Simulation summary

| Compound | Symmetry | System | Method | Result | experiment |
|---|---|---|---|---|---|
| Bi2Sn4Se7 | C2/m, no. 12 | Sb(Sn) defect (site 2 of 2), 25% Sb-doped | PBE | unit-cell edge length a 13.57 Å; lattice parameter b 6.086 Å; lattice parameter c 9.501 Å; average distance from the dopant site to its 6 nearest neighbors 2.995 Å; atomic volume change ΔΩ/Ω0 0.614 % | - |
| WTaN2 | Pmm2, no. 25 | - | r2SCAN | unit-cell edge length a 2.882 Å; lattice parameter b 2.906 Å; lattice parameter c 5.026 Å | - |
| Ga5AlAs6 | Pm | Si substituting for Ga (site 4 of 5), 1 in 10 | r2SCAN | unit-cell edge length a 6.959 Å; lattice parameter b 4.025 Å; lattice parameter c 9.816 Å; average distance from the dopant site to its 4 nearest neighbors 2.417 Å; atomic volume change ΔΩ/Ω0 0.636 % | - |
| Li15Si4 | I-43d, no. 220 | - | PBEsol | unit-cell edge length a 10.59 Å | a = 10.685 Å |
| Mg3H2Cl4 | - | (100)-oriented slab, slab thickness of about 7 Å, surface indexed in the ordered cell | PBEsol | unit-cell edge length a 7.257 Å; lattice parameter b 7.288 Å; vertical height h between the lowest and highest atoms 7.534 Å | - |
| Al2YLaO6 | R32, no. 155 | Cd(Al) defect, on 1 of 8 sublattice sites | PBEsol | unit-cell edge length a 5.375 Å; lattice parameter c 13.13 Å; average distance from the dopant site to its 6 nearest neighbors 2.144 Å; atomic volume change ΔΩ/Ω0 4.066 % | - |
| WTaSe3Te | P3m1, no. 156 | - | rVV10 | unit-cell edge length a 3.486 Å; lattice parameter c 13.32 Å | - |
| HfSiO4 | Cmmm, no. 65 | - | LDA | unit-cell edge length a 6.294 Å; lattice parameter b 6.456 Å; lattice parameter c 2.927 Å; D_calc 7.555 g/cm^3; average distance from each atom to its closest neighbor 1.836 Å; shortest interatomic distance d_min 1.756 Å | HfSiO4 (hafnon (zircon type), I41/amd): density = 6.97 g/cm³ |